DFT results

- monoclinic C8H2I4O4 (C2/m): rVV10 density ρ 3.097 g cm⁻³, ⟨d_NN⟩ 1.442 Å, a-axis lattice constant 8.967 Å, cell parameter along the b axis 10.84 Å, lattice parameter c 7.934 Å, conventional unit-cell parameter β 111.4 °
- trigonal TaW4MoAs6 (P3m1): r2SCAN-L (remark: doubtful: it includes the strain energy of another functional's geometry) ΔH_f 0.42 eV per atom
- orthorhombic ordered ScSn0.75Ge0.25 (Pmm2): MACE-MPA-0 (machine-learned potential) ΔH_f -0.63 eV per atom
- tetragonal NiSn2 (I4/mcm): r2SCAN electronic density of states near the Fermi level (within about 0.2 eV) 0.426 states/eV per atom